DFT results

Fe3Zn4 (C2/m) / DFT-PBEsol / d_avg (Fe site to first-shell neighbours) 2.570 Å